Computed values

When a (1 0 0) slab of Cd₂MgSe₃ (I4̄m2, tetragonal) (film thickness 10.7 Å) is calculated with r2SCAN, the E_vac − E_CBM is 4.00 eV.
When a (0 1 0) slab of GeSb₂SnTe₅ (Cm, monoclinic) (film thickness 6.2 Å) is calculated with r2SCAN, the E_vac − E_CBM is 3.82 eV.
We ran PBEsol on the (100) surface of Zn5SSe4 (I-4m2) (4.0 Å film) and found that its E_vac − E_CBM is 3.35 eV.
We ran r2SCAN on a (112̄0) slab of CuPt-type GaInP₂ (film thickness 4.0 Å) and found that its E_vac − E_CBM is 3.62 eV.
When a two-dimensional crystal of AuI₄Tl (P2₁/c, monoclinic) (2-layer) is calculated with rev-vdW-DF2, the E_vac − E_CBM is 5.70 eV.
We ran PBEsol+D3(BJ) on a (112̄0) slab of Hg₂MgS₃ (P3m1, trigonal) (film thickness 8.2 Å) and found that its E_vac − E_CBM is 4.60 eV.
When a sheet of Sn4Se5S3 (Cm) (2 layers) is calculated with HSE06@PBE (remark: doubtful), the E_vac − E_CBM is 5.16 eV.
We ran HSE06@PBE on a (0 0 1) slab of BaMoS₄ (I4₁/a, tetragonal) (film thickness 12.2 Å) and found that its E_vac − E_CBM is 4.13 eV.